Crystal; Space group; Case; Theory; Remark; Result
HfZr2Ga3Al6; Fmmm; -; PBEsol; -; "electronic DOS in a window of about ±0.4 eV centered on the Fermi energy 0.324 states/eV per atom; Voigt–Reuss–Hill shear modulus 87.14 GPa; isotropic Young's modulus in the Voigt–Reuss–Hill (VRH) scheme 207.5 GPa; ω_max(Γ) of the simulation cell 335.6 cm-1; excess enthalpy over a mechanical mixture of I4/mmm HfGaAl2 and I4/mmm ZrGaAl2 0.001 meV per atom; polycrystalline Poisson's ratio ν (Hill average) 0.191"
AuAl; P4/nmm; -; optB88-vdW; -; electronic DOS in a window of about ±0.4 eV centered on the Fermi energy 0.281 states/eV per atom
half-Heusler TiPtGe; -; under uniaxial strain of -1% in the [001] direction; r2SCAN; without LO-TO splitting; highest phonon wavenumber at q = 0 (without LO–TO splitting) 254 cm-1
RbTlBa2Cl6; R3; -; DD-RSH-CAM+SOC; -; calculated minimum direct band gap 7.115 eV
Ti4WIr3; I4/mmm; -; LDA; -; electronic DOS in a window of about ±0.2 eV centered on the Fermi energy 0.560 states/eV per atom
Rh2PdZn3; P4/mmm; 12 GPa; PBEsol; without LO-TO splitting; highest phonon wavenumber at q = 0 (without LO–TO splitting) 258 cm-1
CsNdS2; R-3m; -; SevenNet-l3i5 (machine-learned potential); -; volume 31.7 Å3/atom
Pb4Se3S; Cm; -; PET-OMat-S (machine-learned potential); -; bulk modulus K 7 GPa